BaPd<sub>3</sub>Ge<sub>2</sub> [#191]
functional: r²SCAN
number of 4p electrons per germanium atom in filled states: 3.0
barycentre of the filled part of the Ge 4p band referenced to the Fermi energy: -3.57 eV

MgCdS<sub>2</sub> [#33]
functional: r²SCAN
number of 4d electrons per cadmium atom in filled states: 10
DOS-weighted average of E − E<sub>VBM</sub> over occupied Cd 4d states: -7.12 eV
number of 3p electrons per sulfur atom in filled states: 5.4
DOS-weighted average of E − E<sub>VBM</sub> over occupied S 3p states: -1.58 eV

MnFe<sub>4</sub>Ga [#2]
functional: r²SCAN
number of 4p electrons per gallium atom in filled states: 2.9
barycentre of the filled part of the Ga 4p band referenced to the Fermi energy: -3.73 eV

α-CsPbI<sub>3</sub>
functional: r2SCAN+rVV10
number of 5p electrons per cesium atom in filled states: 6.0
DOS-weighted average of E − E<sub>VBM</sub> over occupied Cs 5p states: -8.61 eV
number of 6s electrons per lead atom in filled states: 1.9
DOS-weighted average of E − E<sub>VBM</sub> over occupied Pb 6s states: -7.52 eV
number of 6p electrons per lead atom in filled states: 1.7
number of 5p electrons per iodine atom in filled states: 5.4